Relaxed structures from a DFT study of Hf on Al's site next to Si on Al's site in Al2O3 (C2/m)

They can include metastable forms and reference structures, such as a clean host or a free molecule. Learned potentials proposed many of the starting structures, and made any amorphous part.

A periodic cell (Al74HfO114Si, charge -2), relaxed in DD-r2SCAN (33.2% exact exchange):
190
Lattice="1.3586 11.5454 -5.41 -10.3475 5.7727 -5.41 3.1359 7.2159 10.82" pbc="T T T"
Al -8.311 14.42 -9.212
Al -8.308 17.298 -9.201
O -7.943 11.56 -7.491
O -7.921 14.443 -7.514
O -7.912 17.329 -7.507
Al -5.17 12.958 -7.042
Al -5.105 15.87 -7.006
O -4.232 14.383 -6.819
O -4.245 11.515 -6.745
Al -2.39 14.436 -6.514
Al -8.274 10.121 -6.353
Al -8.248 13.01 -6.369
Al -8.231 15.896 -6.384
O -6.441 10.114 -5.76
O -0.572 11.488 -5.8
O -6.413 13.007 -5.764
O -6.392 15.878 -5.76
O -6.389 18.731 -5.736
O -2.741 15.877 -5.439
O -2.565 10.074 -5.066
O -2.578 12.913 -5.111
O -8.417 8.674 -5.02
O -8.405 11.57 -5.025
O -8.376 14.464 -5.04
Al -0.716 12.862 -4.508
Al -6.599 5.773 -4.422
Al -6.605 8.68 -4.423
Al -0.734 10.053 -4.436
Al -6.571 11.574 -4.42
Al -6.539 14.469 -4.412
Al -6.533 17.3 -4.407
Al -6.546 20.177 -4.39
O -4.783 8.691 -4.116
O 1.11 10.082 -4.099
O -4.747 11.601 -4.099
O 1.127 12.957 -4.109
O -4.671 14.544 -4.063
O -4.66 17.208 -4.058
Al -3.861 7.239 -3.851
Al -3.843 10.136 -3.829
Al -3.767 13.043 -3.805
Si -3.675 15.874 -3.604
O -6.9 4.323 -3.301
O -6.92 7.231 -3.317
O -1.045 8.639 -3.302
O -6.898 10.131 -3.3
O -1.035 11.443 -3.321
O -6.867 13.024 -3.304
O -1.096 13.999 -3.256
O -6.853 15.88 -3.262
O -6.834 18.73 -3.274
O -6.869 21.635 -3.273
O -3.359 4.329 -2.273
O -3.453 7.254 -2.175
O -9.202 8.641 -2.081
O -3.469 10.12 -2.134
O -3.506 13.003 -2.085
O -3.506 18.747 -2.079
O -3.948 15.874 -1.95
Al -0.68 2.9 -1.575
Al -0.674 5.806 -1.58
Al -6.536 7.231 -1.62
Al -0.627 8.713 -1.618
Al -6.524 10.107 -1.605
Al -0.636 11.643 -1.633
Al -6.572 12.964 -1.589
Al -0.721 14.627 -1.643
Al -6.431 15.877 -1.562
Al -0.726 17.122 -1.649
Al -6.532 18.797 -1.571
Al -6.5 21.666 -1.583
O -5.587 5.81 -1.417
O 0.243 4.352 -1.262
O 0.284 7.252 -1.319
O -5.602 8.671 -1.344
O 0.292 10.163 -1.322
O -5.61 11.542 -1.308
O 0.283 13.08 -1.284
O -5.586 20.228 -1.285
O -5.669 14.36 -1.193
O -5.662 17.386 -1.171
Al -3.747 5.771 -1.108
Al -3.779 8.672 -1.017
Al -3.777 11.552 -0.993
Al 2.088 13.007 -0.952
O 0.442 15.871 -1.042
Al -3.756 20.203 -0.991
Al -3.838 14.398 -0.896
Al -3.832 17.346 -0.892
O -1.979 2.772 -0.4
O -1.976 5.898 -0.407
O -1.926 8.73 -0.407
O -1.935 11.577 -0.387
O -7.759 10.092 -0.326
O -7.812 12.979 -0.326
O -1.996 14.435 -0.32
O -2 17.31 -0.322
O -3.934 7.295 0.29
O -3.92 10.134 0.336
O 1.975 11.542 0.379
O -3.937 12.972 0.39
O 2.012 14.386 0.432
O -3.94 18.776 0.397
O -3.906 21.644 0.359
O -3.959 15.87 0.462
Al -2.07 7.35 0.89
Al -2.081 10.164 0.953
Al -7.944 11.55 1.02
Al -2.094 13.015 0.973
Al -2.133 15.869 1.003
Al -2.107 18.734 0.969
Hf -2.484 4.332 1.341
O -0.229 7.249 1.287
O -6.081 8.615 1.328
O -0.246 10.122 1.296
O -6.12 11.532 1.335
O -0.269 12.994 1.322
O -0.293 18.746 1.307
O -6.125 20.206 1.329
O -6.14 14.426 1.375
O -0.313 15.866 1.391
O -6.148 17.324 1.384
O -0.251 4.332 1.453
Al 0.66 5.787 1.642
Al -5.111 7.163 1.606
Al 0.686 8.681 1.604
Al -5.181 10.082 1.591
Al 0.676 11.562 1.589
Al -5.207 12.982 1.623
Al 0.66 14.441 1.58
Al 0.64 17.304 1.582
Al -5.208 18.762 1.637
Al 0.657 2.875 1.651
Al -5.232 15.876 1.668
O -2.463 6.214 2.145
O -2.394 8.77 2.073
O -2.402 11.571 2.099
O -2.438 14.418 2.139
O -2.446 17.315 2.136
O -2.431 20.186 2.086
O 1.039 20.168 3.242
O 1.14 5.786 3.321
O 1.066 8.643 3.3
O -4.803 10.103 3.291
O 1.07 11.541 3.281
O -4.804 12.995 3.313
O 1.061 14.421 3.285
O -4.817 15.894 3.348
O 1.041 17.302 3.283
Al -2.003 8.569 3.765
Al -2.007 11.499 3.788
Al -2.023 14.401 3.815
Al -2.035 17.289 3.813
O -1.089 7.126 4.115
O -1.078 10.053 4.076
O -6.923 11.556 4.108
O -1.085 12.957 4.088
O -6.933 14.448 4.111
O -1.1 15.849 4.105
Al 0.709 7.189 4.447
Al 0.758 10.088 4.407
Al -5.1 11.543 4.421
Al 0.741 12.982 4.406
Al -5.12 14.44 4.449
Al 0.73 15.866 4.409
Al 0.714 18.748 4.398
Al 0.819 4.325 4.461
O -3.3 8.639 5.017
O -3.29 11.534 5.031
O -3.306 14.434 5.048
O 2.555 15.867 5.046
O 2.565 10.102 5.057
O 2.532 13.014 5.064
O 0.586 11.541 5.729
O 0.626 5.788 5.839
O 0.579 8.661 5.771
O -5.26 12.975 5.778
O 0.569 14.433 5.757
Al 2.395 8.658 6.402
Al -3.459 10.088 6.381
Al 2.389 11.539 6.41
Al 2.389 14.417 6.403
O -1.644 10.092 6.676
O -1.643 13.003 6.675
Al -0.719 11.547 6.914
Al -0.723 8.645 6.971
O 2.101 7.222 7.547
O 2.092 10.1 7.536
O 2.091 12.992 7.532
Al 2.503 7.228 9.225

A periodic cell (Al74HfO114Si, charge -1, net moment 1 μB), relaxed in r2SCAN:
190
Lattice="1.3651 11.64 -5.4524 -10.4439 5.82 -5.4524 3.1743 7.275 10.9047" pbc="T T T"
Al -8.397 14.538 -9.285
Al -8.393 17.44 -9.279
O -8.014 11.648 -7.556
O -7.994 14.553 -7.576
O -7.992 17.461 -7.571
Al -5.219 13.071 -7.091
Al -5.162 16.003 -7.062
O -4.273 14.508 -6.863
O -4.283 11.619 -6.789
Al -2.418 14.553 -6.585
Al -8.348 10.199 -6.411
Al -8.323 13.11 -6.425
Al -8.307 16.013 -6.439
O -6.502 10.196 -5.806
O -0.585 11.591 -5.838
O -6.473 13.114 -5.805
O -6.455 16.008 -5.804
O -6.459 18.891 -5.79
O -8.496 8.743 -5.066
O -2.59 10.164 -5.098
O -8.481 11.662 -5.068
O -2.591 13.035 -5.124
O -8.454 14.577 -5.081
Al -6.663 5.824 -4.456
Al -6.668 8.751 -4.456
Al -0.743 10.14 -4.464
Al -6.636 11.666 -4.451
Al -0.725 12.978 -4.525
Al -6.605 14.585 -4.445
Al -6.602 17.437 -4.442
Al -6.622 20.351 -4.438
O -4.829 8.762 -4.147
O 1.111 10.167 -4.129
O -4.796 11.691 -4.126
O 1.125 13.064 -4.141
O -4.708 14.671 -4.085
O -4.703 17.344 -4.083
Al -3.898 7.3 -3.88
Al -3.882 10.216 -3.853
Al -3.82 13.145 -3.832
Si -3.696 16.006 -3.63
O -6.965 4.362 -3.326
O -6.986 7.293 -3.339
O -1.059 8.71 -3.324
O -6.966 10.212 -3.322
O -1.046 11.556 -3.335
O -6.928 13.13 -3.326
O -1.058 14.188 -3.259
O -6.928 16.009 -3.292
O -6.91 18.89 -3.312
O -6.949 21.811 -3.308
O -3.39 4.365 -2.301
O -3.486 7.315 -2.187
O -9.324 8.709 -2.106
O -3.494 10.201 -2.145
O -3.523 13.113 -2.101
O -3.523 18.899 -2.101
O -3.901 16.004 -1.958
Al -0.68 2.916 -1.591
Al -0.676 5.841 -1.597
Al -6.587 7.292 -1.634
Al -0.637 8.757 -1.626
Al -6.577 10.19 -1.615
Al -0.644 11.68 -1.629
Al -6.617 13.074 -1.602
Al -0.695 14.615 -1.593
Al -6.523 16.007 -1.579
Al -0.701 17.39 -1.6
Al -6.592 18.946 -1.593
Al -6.562 21.838 -1.602
O -5.636 5.857 -1.415
O 0.249 4.379 -1.279
O 0.287 7.295 -1.327
O -5.646 8.742 -1.344
O 0.296 10.212 -1.326
O -5.652 11.64 -1.315
O 0.287 13.129 -1.278
O -5.635 20.387 -1.305
O -5.712 14.496 -1.222
O 0.365 16.003 -1.227
O -5.707 17.514 -1.212
Al -3.781 5.82 -1.136
Al -3.808 8.742 -1.016
Al -3.806 11.643 -1.002
Al 2.121 13.095 -0.969
Al -3.792 20.372 -1.004
Al -3.876 14.516 -0.901
Al -3.872 17.491 -0.901
O -1.996 2.806 -0.399
O -1.993 5.932 -0.406
O -1.945 8.789 -0.4
O -1.953 11.665 -0.381
O -7.845 10.176 -0.346
O -7.884 13.08 -0.338
O -2.001 14.559 -0.338
O -2.005 17.445 -0.341
O -4.107 4.368 -0.043
O -3.954 7.34 0.321
O -3.951 10.211 0.347
O 1.992 11.636 0.378
O -3.965 13.086 0.394
O 1.997 14.527 0.402
O -3.968 18.92 0.397
O -3.942 21.821 0.36
O -3.981 16 0.466
Al -2.086 7.398 0.917
Al -2.102 10.237 0.973
Al -8.022 11.636 1.015
Al -2.113 13.112 0.996
Al -2.146 16.001 1.02
Al -2.126 18.9 0.991
Hf -2.493 4.367 1.272
O -0.237 7.31 1.299
O -6.147 8.69 1.332
O -0.252 10.205 1.31
O -6.181 11.625 1.337
O -0.271 13.102 1.331
O -0.294 15.997 1.342
O -0.292 18.898 1.317
O -6.177 20.37 1.335
O -0.262 4.367 1.436
O -6.196 14.541 1.373
O -6.199 17.463 1.38
Al 0.659 2.901 1.647
Al 0.661 5.832 1.637
Al -5.178 7.229 1.618
Al 0.692 8.753 1.612
Al -5.233 10.165 1.603
Al 0.682 11.655 1.601
Al -5.258 13.085 1.633
Al 0.669 14.556 1.605
Al 0.652 17.45 1.609
Al -5.255 18.914 1.647
Al -5.279 16.002 1.674
O -2.412 8.819 2.104
O -2.425 11.662 2.122
O -2.445 17.458 2.149
O -2.45 20.355 2.109
O -2.426 6.188 2.185
O -2.439 14.541 2.151
O 1.115 5.836 3.338
O 1.078 8.725 3.322
O -4.841 10.184 3.314
O 1.088 11.643 3.304
O -4.841 13.098 3.333
O 1.076 14.547 3.313
O 1.054 17.446 3.316
O 1.052 20.332 3.272
O -4.854 16.019 3.365
Al -2.018 8.694 3.812
Al -2.024 11.618 3.824
Al -2.034 14.531 3.848
Al -2.042 17.44 3.848
O -1.08 10.166 4.113
O -6.984 11.646 4.133
O -1.087 13.077 4.12
O -6.993 14.557 4.138
O -1.099 15.988 4.13
O -1.091 7.24 4.164
Al 0.769 10.183 4.439
Al 0.754 13.093 4.441
Al 0.729 18.905 4.445
Al 0.797 4.361 4.472
Al 0.736 7.267 4.472
Al -5.145 11.637 4.453
Al -5.161 14.554 4.477
Al 0.744 16 4.453
O -3.327 8.713 5.063
O 2.584 10.185 5.099
O -3.318 11.632 5.073
O 2.563 13.119 5.1
O -3.33 14.555 5.086
O 2.583 15.999 5.087
O 0.591 8.731 5.816
O 0.598 11.64 5.771
O -5.303 13.084 5.82
O 0.583 14.554 5.805
O 0.606 5.812 5.851
Al -3.487 10.177 6.438
Al 2.417 8.728 6.458
Al 2.415 11.635 6.463
Al 2.42 14.536 6.454
O -1.654 10.173 6.73
O -1.653 13.113 6.73
Al -0.722 8.717 7.027
Al -0.723 11.643 6.959
O 2.11 7.271 7.597
O 2.116 10.181 7.596
O 2.117 13.098 7.591
Al 2.527 7.28 9.292

A periodic cell (Al74HfO114Si, charge -2), relaxed in r2SCAN:
190
Lattice="1.3651 11.64 -5.4524 -10.4439 5.82 -5.4524 3.1743 7.275 10.9047" pbc="T T T"
Al -8.395 14.539 -9.284
Al -8.393 17.442 -9.274
O -8.021 11.654 -7.551
O -7.999 14.561 -7.574
O -7.991 17.471 -7.567
Al -5.219 13.066 -7.095
Al -5.157 16 -7.06
O -4.274 14.503 -6.868
O -4.289 11.61 -6.796
Al -2.413 14.555 -6.567
Al -8.353 10.204 -6.404
Al -8.327 13.117 -6.421
Al -8.311 16.026 -6.436
O -6.504 10.197 -5.805
O -0.583 11.582 -5.845
O -6.476 13.113 -5.809
O -6.455 16.008 -5.806
O -6.452 18.884 -5.781
O -2.759 16.008 -5.484
O -8.496 8.745 -5.058
O -2.593 10.158 -5.104
O -8.484 11.664 -5.064
O -2.605 13.019 -5.15
O -8.455 14.581 -5.08
Al -6.661 5.82 -4.454
Al -6.668 8.751 -4.454
Al -0.745 10.137 -4.467
Al -6.634 11.669 -4.452
Al -0.727 12.971 -4.544
Al -6.602 14.587 -4.444
Al -6.596 17.441 -4.441
Al -6.61 20.342 -4.423
O -4.83 8.763 -4.148
O 1.114 10.166 -4.131
O -4.794 11.697 -4.13
O 1.13 13.065 -4.142
O -4.718 14.663 -4.093
O -4.707 17.349 -4.089
Al -3.901 7.299 -3.882
Al -3.883 10.219 -3.858
Al -3.807 13.151 -3.835
Si -3.704 16.004 -3.632
O -6.962 4.358 -3.326
O -6.982 7.29 -3.34
O -1.058 8.71 -3.326
O -6.961 10.214 -3.325
O -1.047 11.541 -3.345
O -6.931 13.131 -3.329
O -1.109 14.123 -3.285
O -6.92 16.011 -3.287
O -6.898 18.883 -3.299
O -6.934 21.812 -3.298
O -3.389 4.364 -2.294
O -3.487 7.314 -2.193
O -3.502 10.203 -2.15
O -9.285 8.711 -2.1
O -3.537 13.109 -2.101
O -3.537 18.901 -2.096
O -3.97 16.004 -1.962
Al -0.731 14.75 -1.655
Al -0.736 17.259 -1.661
Al -0.684 2.923 -1.587
Al -0.679 5.853 -1.593
Al -6.592 7.289 -1.631
Al -0.633 8.783 -1.63
Al -6.581 10.19 -1.617
Al -0.642 11.737 -1.644
Al -6.628 13.071 -1.601
Al -6.493 16.007 -1.575
Al -6.588 18.95 -1.583
Al -6.558 21.842 -1.596
O -5.635 5.856 -1.423
O -5.652 8.742 -1.352
O 0.245 4.387 -1.272
O 0.286 7.311 -1.329
O 0.293 10.244 -1.331
O -5.66 11.638 -1.317
O 0.281 13.188 -1.298
O -5.636 20.393 -1.295
O -5.718 14.481 -1.207
O -5.71 17.525 -1.185
Al -3.777 5.817 -1.119
O 0.449 16.001 -1.058
Al -3.814 8.742 -1.026
Al -3.81 11.646 -1.002
Al 2.102 13.114 -0.963
Al -3.79 20.369 -1.001
Al -3.871 14.515 -0.902
Al -3.865 17.489 -0.899
O -1.996 2.793 -0.406
O -1.993 5.949 -0.413
O -1.944 8.801 -0.41
O -1.953 11.67 -0.389
O -7.829 10.175 -0.33
O -7.882 13.086 -0.33
O -2.015 14.551 -0.319
O -2.019 17.454 -0.321
O -3.967 7.354 0.294
O -3.954 10.216 0.34
O 1.992 11.637 0.381
O -3.972 13.078 0.394
O 2.03 14.503 0.434
O -3.975 18.93 0.401
O -3.939 21.822 0.362
O -3.991 16 0.469
Al -2.088 7.407 0.896
Al -2.099 10.246 0.963
Al -8.015 11.645 1.03
Al -2.111 13.121 0.984
Al -2.151 15.999 1.014
Al -2.124 18.888 0.98
O -0.232 7.307 1.297
O -6.135 8.685 1.338
O -0.248 10.204 1.306
O -6.175 11.626 1.345
O -0.27 13.1 1.332
O -0.294 18.899 1.317
O -6.178 20.372 1.339
Hf -2.505 4.368 1.35
O -6.193 14.545 1.383
O -0.313 15.995 1.398
O -6.201 17.466 1.393
O -0.257 4.367 1.46
Al -5.158 7.221 1.619
Al 0.691 8.751 1.616
Al -5.228 10.164 1.604
Al 0.681 11.655 1.6
Al -5.254 13.088 1.635
Al 0.667 14.558 1.592
Al 0.647 17.446 1.594
Al -5.255 18.916 1.65
Al 0.661 2.9 1.663
Al 0.664 5.833 1.653
Al -5.278 16.005 1.681
O -2.412 8.837 2.091
O -2.421 11.665 2.117
O -2.448 20.352 2.105
O -2.482 6.255 2.158
O -2.455 14.536 2.159
O -2.464 17.457 2.155
O 1.153 5.834 3.345
O 1.077 8.714 3.325
O -4.843 10.186 3.316
O 1.082 11.636 3.305
O -4.843 13.101 3.338
O 1.073 14.541 3.31
O 1.052 17.445 3.309
O 1.05 20.333 3.267
O -4.857 16.024 3.373
Al -2.015 8.641 3.796
Al -2.02 11.595 3.819
Al -2.035 14.52 3.847
Al -2.048 17.431 3.845
O -1.097 7.183 4.144
O -1.084 10.137 4.108
O -6.98 11.65 4.141
O -1.09 13.064 4.121
O -6.988 14.565 4.144
O -1.105 15.979 4.139
Al 0.768 10.171 4.439
Al 0.752 13.088 4.438
Al 0.741 15.997 4.443
Al 0.724 18.903 4.432
Al 0.833 4.361 4.491
Al 0.717 7.248 4.479
Al -5.141 11.638 4.455
Al -5.16 14.558 4.482
O -3.325 8.71 5.057
O 2.591 10.185 5.096
O -3.315 11.628 5.07
O 2.56 13.12 5.102
O -3.331 14.552 5.088
O 2.582 15.998 5.086
O 0.59 8.732 5.816
O 0.598 11.636 5.773
O -5.301 13.082 5.825
O 0.58 14.551 5.803
O 0.637 5.837 5.884
Al -3.483 10.171 6.433
Al 2.422 8.729 6.454
Al 2.416 11.633 6.462
Al 2.416 14.535 6.455
O -1.652 10.175 6.728
O -1.652 13.11 6.727
Al -0.724 8.716 7.025
Al -0.72 11.642 6.966
O 2.127 7.282 7.607
O 2.12 10.183 7.596
O 2.118 13.099 7.592
Al 2.535 7.287 9.297
